CdSn4Te5 [I4/mmm, tetragonal] by r²SCAN => lattice constant a 4.474 Å, lattice constant c 31.42 Å
Cu3AsS2Se2 [Fmm2, orthorhombic], substitutional germanium impurity at the arsenic site (GeAs), substitution level 1/4 by r²SCAN => lattice constant a 7.566 Å, lattice constant b 7.690 Å, lattice constant c 10.79 Å, mean distance from the doped site to its 4 nearest neighbours 2.328 Å, change in volume per atom -0.401 %
Cu2Ge [P4/nmm, tetragonal] by r²SCAN => lattice constant a 3.703 Å, lattice constant c 5.937 Å, density 8.149 g/cm³, mean distance to the nearest neighbour 2.461 Å, mean distance from Ge to its 9 nearest neighbours 2.566 Å
anatase titanium(IV) oxide [I41/amd, tetragonal], substitutional hydrogen impurity at the oxygen site (HO), x_H = 2.78% by r²SCAN => lattice constant a 3.787 Å, lattice constant c 9.537 Å, mean distance from the doped site to its 3 nearest neighbours 2.042 Å, change in volume per atom -0.023 %
Na2GeS3 [P21/c, monoclinic] by r²SCAN => lattice constant a 6.878 Å, lattice constant b 15.35 Å, lattice constant c 5.818 Å, β of the conventional cell 113.6 °
Co2AgCu [Cm, monoclinic] by r²SCAN => lattice constant a 4.532 Å, lattice constant b 2.616 Å, lattice constant c 8.694 Å
TaCo4Ga3 [I4/mmm, tetragonal] by r²SCAN => lattice constant a 4.112 Å, lattice constant c 11.63 Å, density 10.57 g/cm³, mean distance to the nearest neighbour 2.507 Å, shortest distance between two atoms 2.497 Å
Ag2MnF5 [C2/c, monoclinic] by HSE => lattice constant a 11.25 Å, lattice constant b 5.553 Å, lattice constant c 8.101 Å
C11b Ti2Pd, substitutional sodium impurity at the titanium site (NaTi), substitution level 1/18 by r²SCAN => lattice constant a 3.113 Å, lattice constant c 9.961 Å, mean distance from the doped site to its 14 nearest neighbours 2.989 Å, change in volume per atom 1.010 %
ZrPdIn5 [P4/mmm, tetragonal], substitutional nickel impurity at the palladium site (NiPd), x_Ni = 25% by r²SCAN => lattice constant a 4.583 Å, lattice constant c 7.290 Å, mean distance from the doped site to its 8 nearest neighbours 2.685 Å, change in volume per atom -1.305 %
K2PbHgCl6 [R3, rhombohedral], substitutional barium impurity at the potassium site (BaK) (site 2 of 2), substitution level 1/6 by r²SCAN => lattice constant a 7.726 Å, lattice constant c 17.84 Å, mean distance from the doped site to its 6 nearest neighbours 3.191 Å, change in volume per atom -0.075 %
ZrNi2Si2 [I4/mmm, tetragonal], substitutional gallium impurity at the silicon site (GaSi), x_Ga = 25% by r²SCAN => lattice constant a 3.776 Å, lattice constant c 9.718 Å, mean distance from the doped site to its 5 nearest neighbours 2.336 Å, change in volume per atom 2.164 %
Pb3Sn2Se2Te3 [R3m, rhombohedral] by r²SCAN => lattice constant a 4.474 Å, lattice constant c 54.76 Å
Na2MgIrO4 [P2/m, monoclinic], substitutional nitrogen impurity at the oxygen site (NO) (6-fold site), x_N = 6.25% by r²SCAN => lattice constant a 5.248 Å, lattice constant b 3.138 Å, lattice constant c 5.554 Å, mean distance from the doped site to its 6 nearest neighbours 2.255 Å, change in volume per atom 0.740 %
SrSnGeO5 [C2/c, monoclinic], substitutional bismuth impurity at the germanium site (BiGe), substitution level 1/4 by HSE => lattice constant a 7.052 Å, lattice constant b 9.406 Å, lattice constant c 7.477 Å, mean distance from the doped site to its 4 nearest neighbours 2.068 Å, change in volume per atom 4.175 %
GaBNP [Pmc21, orthorhombic] by r²SCAN => lattice constant a 3.232 Å, lattice constant b 5.680 Å, lattice constant c 5.147 Å